First-principles data

Compound & Space group & System & Theory & Mass-weighted displacement ΔQ between charge states +1 and 0 [amu^½ Å] & Largest atom displacement on changing charge state, +1/0 [angstrom] \\
\hline
β-Si3N4 & P63/m & C on Si's site next to Hf on Si's site, net spin 1 μB at charge +1 and 0 μB at charge 0, in a metastable form at charge +1 & DD-r²SCAN & 2.43 & 0.16 \\
C & Fd-3m & In on C's site, net spin 2 μB at charge +1 and 1 μB at charge 0 & r2SCAN & 0.44 & 0.03 \\